| Crystal | Symmetry | Case | Functional | Result | experimental value |
|---|---|---|---|---|---|
| Si3C4 | Imm2 | gallium incorporated on the silicon sublattice (GaSi) (site 6 of 6), x_Ga = 8.33% | HSE06 hybrid DFT | density of states within about 0.4 eV of the Fermi energy 0.044 states/eV per atom | - |
| CaGeO3 wollastonite | P-1 | Se substituting for O (site 8 of 9), 1 in 18 | HISS | calculated widest band gap in the vicinity of the Fermi level 5.591 eV; calculated ε(lowest unoccupied) − ε(highest occupied) 5.591 eV | - |
| Cu2TeBr6 | R-3 | neutral vacancy on the copper sublattice (VCu), vs. pure elements, 36 atoms/cell | rVV10 | formation energy 0.39 eV | - |
| Pu3Si2 | P4/mbm | - | DFT (PBEsol) | a 7.328 Å; c 4.014 Å | a = 7.506, c = 4.064 Å (tetragonal) |